DFT (LDA) predicts that Cu on the Ni site in Ni1 P1 V1 (P6̄2m) (sublattice concentration 1/9) (remark: doubtful: the average over energy may be far from the value at the Fermi level itself, and can even change the other way) has a N(E) within ~0.4 eV of EF of 0.931 states/eV per atom.

BEEF-vdW predicts that a neutral Ti antisite on the Hf site (site 1 of 3) in Hf3 Si8 Ti5 (Pm) (32 atoms/cell) has a N(E) within ~0.4 eV of EF of 0.397 states/eV per atom.

DFT-r2SCAN gives Mo3VS3Se5 (P3m1) a N(E) within ~0.4 eV of EF of 0.191 states/eV per atom, a near-EF spin polarization of -18.21 % and a maximum local spin moment of 1.012 μ_B.

DFT-r2SCAN gives Rh on the In site in damiaoite (PtIn₂) (sublattice concentration 1/16) (remark: doubtful) a N(E) within ~0.4 eV of EF of 0.339 states/eV per atom.

DFT-r2SCAN gives Hg on the Ag site (site 1 of 2) in Ag3 F8 (P2₁/c) (8.33% Hg doping) a N(E) within ~0.4 eV of EF of 0.223 states/eV per atom.

DFT-HSE06 gives Ge4 Mo2 Si2 Ti1 (C2) a N(E) within ~0.4 eV of EF of 0.246 states/eV per atom and an alloy formation enthalpy from the C222 parent compounds TiMo₂Ge₆ and TiMo₂Si₆ of 24.22 meV per atom.

DFT-r2SCAN gives Ru2Co3Ni5 (P3m1) a N(E) within ~0.4 eV of EF of 1.099 states/eV per atom, a near-EF spin polarization of -38.55 % and a maximum local spin moment of 1.961 μ_B.

DFT-r2SCAN gives Co1 Cu5 Sn6 (R3̄) a N(E) within ~0.4 eV of EF of 0.437 states/eV per atom.